Simulation summary

thermal-mode ALD W on W(110) (precursor: WOCl4, co-reactant: SiH(CH3)3), doses: 10 Pa for 2 s then 100 Pa for 10 s, with 5 s purges by a mean-field microkinetic model on rev-vdW-DF2 (worse than guessing on published processes) (remark: this model missed its lab check; saturation is unsure, as dense layers rebuild the surface; no growth of W, with solid C favoured; that may be false, as this functional puts deposition too far uphill) -> net W growth per cycle (100 °C) 0.00 atoms/nm², net W growth per cycle (200 °C) 0.00 atoms/nm², net W growth per cycle (300 °C) 0.00 atoms/nm², net W growth per cycle (400 °C) 0.00 atoms/nm²